CdAlAsSe (space group R3m) was studied in r2SCAN meta-GGA, where its ΔHf equals -0.68 eV per atom.
Within r2SCAN meta-GGA, Be4SbO7 (space group #216) is found to have a ΔHf of -2.35 eV per atom.
Within r2SCAN+rVV10, NaBaI3 (space group #14) is found to have a ΔHf of -1.77 eV per atom.
Within r2SCAN meta-GGA, Sr3Ir4Pb13 (space group #223) is found to have a ΔHf of -0.26 eV per atom.
Within r2SCAN meta-GGA, Na3FeO3 (space group P21/c) is found to have a ΔHf of -1.67 eV per atom.
Within optB86b-vdW, PdSeI2 (space group #2) is found to have a ΔHf of -0.17 eV per atom.
calcite-type InBO3 (space group R-3c) was studied in r2SCAN+rVV10, where its ΔHf equals -2.34 eV per atom.
Mn6FeGaN2 (space group #225) was studied in r2SCAN meta-GGA, where its ΔHf equals -0.32 eV per atom.
Within r2SCAN meta-GGA, Sr2SeCl2 (space group P-3m1) is found to have a ΔHf of -2.63 eV per atom.
WPt2 (space group Immm) was studied in r2SCAN meta-GGA, where its ΔHf equals -0.35 eV per atom.
Dy2IrGa3 (space group #194) was studied in r2SCAN meta-GGA, where its ΔHf equals -0.84 eV per atom.
Within r2SCAN meta-GGA, Li8Sb2Te (space group #71) is found to have a ΔHf of -0.84 eV per atom.
Within r2SCAN meta-GGA, CaY2BeO5 (space group #62) is found to have a ΔHf of -3.43 eV per atom.
Within r2SCAN meta-GGA, In2SiTe (space group #122) is found to have a ΔHf of -0.17 eV per atom.
La2Ni2Ge (space group Immm) was studied in r2SCAN meta-GGA, where its ΔHf equals -0.54 eV per atom.
Ba2SrPd (space group Immm) was studied in r2SCAN meta-GGA, where its ΔHf equals -0.37 eV per atom.